Computed values

Formula, System, Theory, Remark, Result
Si(111) with a monolayer of H (one on each outermost Si atom), "etch step (*Si)Ge(OH)3 + HCl(g) → *SiH + GeCl(OH)3(g) (HCl breaking the last Ge-Si back bond), 1.15 nm² surface cell", transition-state theory on HSE06-D3(BJ)//r2SCAN+rVV10 with a ωB97M-V cluster correction, r2SCAN+rVV10 missed its lab check on barriers, "log10(r/s⁻¹) for barrier crossing per vacant site from the gas at 1 Torr and 25 °C -24.3; log10(r/s⁻¹) for barrier crossing per vacant site from the gas at 1 Torr and 250 °C -13.3; log10(r/s⁻¹) for barrier crossing per vacant site from the gas at 1 Torr and 600 °C -7.3; log10 k (k in s⁻¹, reaction from the adsorbed state, 25 °C) -19.7; log10 k (k in s⁻¹, reaction from the adsorbed state, 250 °C) -6.2; log10 k (k in s⁻¹, reaction from the adsorbed state, 600 °C) 1.0"
isolated slab with 5 metal-atom layers built from bulk P21/c ZrO2 in the (-111) orientation, each surface carrying 1 added NH3 per 44 Å², r2SCAN+rVV10, not checked against measurements; sensitive to the arrangement of H; the k-mesh can miss a band edge, IP (average of both sides) 5.53 eV; E_vac − E_CBM averaged over both faces 1.43 eV; calculated E_g (counting any surface states) 4.10 eV
"electron-induced breakup of a free Ir(NH2) molecule into atomic iridium, the NH2⁺ cation and 2 outgoing electrons", -, r2SCAN-D4//ωB97X-D3(BJ), not checked against measurements, 0 K thermochemical limit for the reaction 14.28 eV
gaseous Ru(allyl)(cod), "name: (allyl)(1,5-cyclooctadiene)ruthenium", binary-encounter-Bethe (BEB) theory on Hartree-Fock orbitals with an ωB97M-V threshold, not checked against measurements; Hartree-Fock's electronic state may differ from DFT's, peak electron-impact TICS 32.7 Å²; electron energy at the ionization cross section maximum 74 eV